DFT results

crystal; symmetry; theory; result
SnTiSe4; P-42c; PBEsol; "reflectance at 589 nm 37.13 %; refractive index at 589 nm 3.608; extinction coefficient at 589 nm 1.311; refractive index at 193 nm 1.553; extinction coefficient at 193 nm 1.407"
intermetallic Sr2LiAuIn4; Amm2; HISS; calculated band gap 0.00 eV